Simulation summary

| crystal | space group | system | functional | remark | result |
|---|---|---|---|---|---|
| gallium nitride (GaN) | - | substitutional phosphorus on the nitrogen site next to fluorine in an interstitial position, charge 0, spin 1/2, about Cs symmetry, nucleus: N with 4 Ga at 1.93 to 1.98 Å, 3.19 Å from the atom with the most spin | HSE06 | this charge is never the stable one | isotropic ¹⁴N hyperfine coupling a 14.5 MHz; axial ¹⁴N hyperfine coupling b (A∥ = a + 2b) 4.81 MHz; net spin on the atom (in its Voronoi cell) 0.091 electrons; net s spin on the atom (in its PAW sphere) 0.006 electrons; net p spin on the atom (in its PAW sphere) 0.064 electrons |
| β-Si3N4 | P63/m | Ge on N's site, charge +2, spin 1/2, on the N site with 3 Si at a mean 1.73 Å, about C1 symmetry, nucleus: N with 3 Si at 1.70 to 1.75 Å, 2.83 Å from the atom with the most spin | r2SCAN on HSE06 geometries | this charge is never the stable one; in a test radical the isotropic part was over 25% off the all-electron value | isotropic ¹⁴N hyperfine coupling a 17.3 MHz; axial ¹⁴N hyperfine coupling b (A∥ = a + 2b) 5.75 MHz |
| wurtzite AlN | P63mc | O on N's site next to a vacancy of Al, charge -1, spin 1/2, about C1 symmetry, nucleus: N with 4 Al at 1.89 to 1.90 Å, 2.9 Å from the atom with the most spin | DD-PBE0 on HSE06 geometries | - | isotropic ¹⁴N hyperfine coupling a 3.58 MHz; axial ¹⁴N hyperfine coupling b (A∥ = a + 2b) 2.39 MHz; quadrupole coupling eQVzz/h of ¹⁴N -0.06 MHz; net spin on the atom (in its Voronoi cell) 0.040 electrons |
| sinoite (disilicon dinitride oxide) | - | hydrogen in an interstitial position, charge 0, spin 1/2, about Cs symmetry, nucleus: N with 3 Si at 1.72 to 1.73 Å, 2.55 Å from the atom with the most spin, mean of 2 alike | DD-PBE0 on HSE06 geometries | this charge is never the stable one | isotropic ¹⁴N hyperfine coupling a 6.08 MHz; axial ¹⁴N hyperfine coupling b (A∥ = a + 2b) 1.90 MHz; quadrupole coupling eQVzz/h of ¹⁴N -2.26 MHz; net spin on the atom (in its Voronoi cell) 0.030 electrons |
| 4H-silicon carbide | P6_3mc | substitutional nitrogen on the carbon site next to a silicon-site vacancy, 4H polytype, charge 0, spin 3/2, on the hexagonal site of C and the quasi-cubic site of Si, about Cs symmetry, nucleus: N with 3 Si at 1.78 Å, part of the defect, 3.47 Å from the atom with the most spin | r2SCAN on HSE06 geometries | a state with opposed spins is lower; not HSE06's ground state; in a test radical the isotropic part was over 25% off the all-electron value | isotropic ¹⁴N hyperfine coupling a 2.65 MHz; axial ¹⁴N hyperfine coupling b (A∥ = a + 2b) 0.97 MHz |
| α-quartz silica | - | substitutional magnesium on the silicon site next to substitutional nitrogen on the oxygen site, charge +2, spin 1/2, about C1 symmetry, nucleus: N with 2 O at 1.31 to 1.47 Å, part of the defect and with the most spin | r2SCAN on HSE06 geometries | in a test radical the isotropic part was over 25% off the all-electron value | isotropic ¹⁴N hyperfine coupling a 63.2 MHz; axial ¹⁴N hyperfine coupling b (A∥ = a + 2b) 47.9 MHz |
| h-BN | P63/mmc | O on N's site, at the measured lattice, charge 0, spin 1/2, about Cs symmetry, nucleus: N with 3 B at 1.44 to 1.45 Å, 3.9 Å from the atom with the most spin, mean of 2 alike | r2SCAN on HSE06 geometries | in a test radical the isotropic part was over 25% off the all-electron value | isotropic ¹⁴N hyperfine coupling a 1.82 MHz; axial ¹⁴N hyperfine coupling b (A∥ = a + 2b) 0.25 MHz |